Ga4AlAsSb4 (R3m)
functional: PET-OMAD-S (machine-learned potential)
softest optical mode frequency at q = 0 (negative if unstable): 31.81 cm^-1
isotropic average of the lattice thermal conductivity tensor at 300 K: 16.34 W/(m K)
κ_lat ⊥ c at 300 K: 17.70 W/(m K)
average lattice thermal conductivity of the isotopically pure crystal at 300 K: 16.59 W/(m K)

AgCuAu₂ (Pmm2, No. 25)
functional: DFT-PBEsol
softest optical mode frequency at q = 0 (negative if unstable): 58.41 cm^-1
dimensionless electron–phonon coupling λel-ph: 0.198
average distance an electron travels between collisions at 300 K: 27.50 nm